Computed values

We ran DFT-r2SCAN on tetragonal Sr₂Rh₄GaSn₃ [P4̄m2] and found that its resistivity times mean free path along worst axis is 31.6 ×10⁻¹⁶ Ω m².

We ran DFT-r2SCAN on CoRh2Te2 [Ibam] and found that its resistivity times mean free path along worst axis is 29.3 ×10⁻¹⁶ Ω m².

When CoTe [P63/mmc] is calculated with DFT-r2SCAN, the resistivity times mean free path along worst axis is 44.6 ×10⁻¹⁶ Ω m².

We ran r2SCAN+rVV10 on CaBi2Cu2O4Te2 [I4/mmm] and found that its resistivity times mean free path along worst axis is 111 ×10⁻¹⁶ Ω m².

We ran r2SCAN+U on monoclinic FeAs₂O₇ [C2] and found that its resistivity times mean free path along worst axis is 88.4 ×10⁻¹⁶ Ω m² and its spin polarisation of current is 100 %.

When tetragonal Rh₃In [I4/mmm] is calculated with DFT-r2SCAN, the resistivity times mean free path along worst axis is 22.5 ×10⁻¹⁶ Ω m².

When orthorhombic V₆MnRu₅ [Immm] is calculated with DFT-r2SCAN, the resistivity times mean free path along worst axis is 10.8 ×10⁻¹⁶ Ω m² and the spin polarisation of current is 20 %.

We ran DFT-r2SCAN on Y2Zn16Ga [R3m] and found that its resistivity times mean free path along worst axis is 23.5 ×10⁻¹⁶ Ω m².

When trigonal SrAu₂ZnGa₂ [P3̄m1] is calculated with DFT-r2SCAN, the resistivity times mean free path along worst axis is 71.3 ×10⁻¹⁶ Ω m².

When tetragonal HfNb₂Mo₃ [P4/mmm] is calculated with DFT-r2SCAN, the resistivity times mean free path along worst axis is 9.33 ×10⁻¹⁶ Ω m².

We ran DFT-r2SCAN on CaZn4 [Cmcm] and found that its resistivity times mean free path along worst axis is 13.5 ×10⁻¹⁶ Ω m².

When SrCa2LaAg4 [R-3m] is calculated with DFT-r2SCAN, the resistivity times mean free path along worst axis is 17.1 ×10⁻¹⁶ Ω m².

We ran DFT-r2SCAN on tetragonal Li₂IrPtCd₂In₂ [P4̄m2] and found that its resistivity times mean free path along worst axis is 11.7 ×10⁻¹⁶ Ω m².

When orthorhombic IrAlSi [Pmn2₁] is calculated with DFT-r2SCAN, the resistivity times mean free path along worst axis is 29.9 ×10⁻¹⁶ Ω m².

We ran r2SCAN+rVV10 on rhombohedral Y₈Bi₃SbTe₄ [R3̄m] and found that its resistivity times mean free path along worst axis is 21.2 ×10⁻¹⁶ Ω m².

We ran DFT-r2SCAN on ThSi [Pnma] and found that its resistivity times mean free path along worst axis is 29.1 ×10⁻¹⁶ Ω m².

We ran DFT-r2SCAN on tetragonal La₂PdPt₃Ga₄ [P4̄m2] and found that its resistivity times mean free path along worst axis is 38.5 ×10⁻¹⁶ Ω m².

When tetragonal La₂Au₄Zn₃Ge [P4̄m2] is calculated with DFT-r2SCAN, the resistivity times mean free path along worst axis is 53.9 ×10⁻¹⁶ Ω m².

We ran DFT-r2SCAN on NiCu5In2 [P4/mmm] and found that its resistivity times mean free path along worst axis is 8.74 ×10⁻¹⁶ Ω m².

We ran DFT-r2SCAN on orthorhombic Y₄NiPd₃ [Pmm2] and found that its resistivity times mean free path along worst axis is 29.8 ×10⁻¹⁶ Ω m².

When rhombohedral YMg₃Ni₇Rh [R3m] is calculated with DFT-r2SCAN, the resistivity times mean free path along worst axis is 15.6 ×10⁻¹⁶ Ω m² and the spin polarisation of current is 27 %.

When orthorhombic Sr₃Pd₂Sb₃ [Cmcm] is calculated with r2SCAN+rVV10, the resistivity times mean free path along worst axis is 56.4 ×10⁻¹⁶ Ω m².

We ran DFT-r2SCAN on tetragonal MnFe₂ [I4/mmm] and found that its resistivity times mean free path along worst axis is 75.4 ×10⁻¹⁶ Ω m².

We ran DFT-r2SCAN on tetragonal Sc₂Bi [P4/nmm] and found that its resistivity times mean free path along worst axis is 58.7 ×10⁻¹⁶ Ω m² and its spin polarisation of current is 8 %.